Computed values

β-Ga2O3 [C2/m], As on O's site, charge +1, on the O site with 3 Ga at 1.84 to 1.94 Å, atom: Ga with 3 O at 1.85 to 1.90 Å and 1 As at 2.29 Å, 2.3 Å from the defect by DFT (r2SCAN) -> Ga Bader charge q (ground state) 1.73 e, Bader charge difference Δq of Ga (defective minus pristine crystal) -0.27 e
zinc-blende GaAs [F-43m], hydrogen–nitrogen complex (H_{i}–N_{As}), charge +1, atom: Ga with 1 N at 2.07 Å and 3 As at 2.44 to 2.51 Å, 2.1 Å from the defect by DFT (r2SCAN) -> Ga Bader charge q (ground state) 0.87 e, Bader charge difference Δq of Ga (defective minus pristine crystal) 0.20 e
hexagonal GaN, arsenic–arsenic complex (As_{N}–As_{N}), charge +2 by DFT (r2SCAN) -> ⟨q_Bader⟩ over 2 Ga atoms at 3.6 Å from the defect centre 1.47 e, ⟨q_Bader⟩ over 2 N atoms at 3.7 Å from the defect centre -1.60 e, ⟨q_Bader⟩ over 2 N atoms at 4.7 Å from the defect centre -1.58 e
ZnGaInO4 [P2/m], oxygen–hafnium complex (O_{i}–Hf_{In}), Ga and Zn ordered in rows, charge +1, on the In site with 6 O at 2.17 to 2.23 Å and the O site with 1 Ga at 1.94 Å and 3 In at 2.21 to 2.23 Å, atom: Ga with 4 O at 1.84 to 1.87 Å, 5.3 Å from the defect by DFT (r2SCAN) -> Ga Bader charge q (ground state) 1.89 e, Bader charge difference Δq of Ga (defective minus pristine crystal) -0.04 e